Computed values

Crystal & System & Theory & Remark & Core-level Co 2p3/2 binding-energy shift (relative to the substrate's own line) [eV] \\
\hline
bare CoSi2(111), ending in a Si-Co-Si trilayer & surface Co atom (bonded to 7 Si, and to B of the adsorbate; 0.5 Å below the adsorbate-free surface's top heavy atom) beside reacted BCl3 (split into BCl2 (on Co and Si) and Cl (on Co and Si)), coverage 0.91 per nm² & RPBE ΔSCF on r2SCAN+rVV10 geometries & its lab check passed, but had no case like this; other products may be lower & 0.27 \\